DFT results

Cu2Al3 in P-3m1, Sn substituting for Cu, 1 in 12; DFT-r2SCAN; mean density of states in a window of roughly ±0.4 eV centred on E_F: 0.264 states/eV per atom
Rh3Zn2Al in Cmmm, neutral Zn vacancy (site 3 of 3), 36-atom cell; DFT-PBEsol; mean density of states in a window of roughly ±0.4 eV centred on E_F: 0.585 states/eV per atom
Zr₅TiN₆ in #12; mBEEF; mean density of states in a window of roughly ±0.4 eV centred on E_F: 0.379 states/eV per atom
Co₂NiAl₃ in #65; DFT-HSE06; mean density of states in a window of roughly ±0.4 eV centred on E_F: 0.266 states/eV per atom; spin polarization near the Fermi level: 9.35 %; maximum site-projected spin moment: 1.100 μB